DFT results

compound; space group; system; functional; remark; result
Ti3S5Se; Cm; -; r²SCAN+rVV10; -; lowest optical phonon at the zone centre (negative if imaginary) 76.10 cm⁻¹
TaW2CN2; Cm; -; PBEsol; without LO-TO splitting; top optical phonon 684 cm⁻¹
Cd4PdY; F-43m; -; PBEsol; -; "density of states within about 0.2 eV of the Fermi level 0.662 states/eV per atom; Drude plasma energy (mean over directions) 3.511 eV; resistivity times mean free path, ρλ (mean over directions) 16.07 10⁻¹⁶ Ω m²"
CdNiYSi2; I-4m2; with the lattice vectors of YNiZnSi2; mBEEF; -; density of states within about 0.2 eV of the Fermi level 0.214 states/eV per atom
Cd4S3Te; Cm; -; HSE06; -; computed band gap 1.29 eV
HfSnF6; Fm-3m; -; r²SCAN; -; mean electron mass 0.81 electron masses
AlInLi2S4; I-4; -; PBEsol; -; "elastic constant C33 59.87 GPa; elastic constant C44 28.79 GPa; highest zone-centre vibration of the computed cell 429.8 cm⁻¹; Poisson's ratio (Hill average) 0.312; longitudinal speed of sound in a polycrystal 4.920 km/s; transverse speed of sound in a polycrystal 2.572 km/s"
Zn2NaRbAs2; P-3m1; -; GAM; -; lowest optical phonon at the zone centre (negative if imaginary) 42.91 cm⁻¹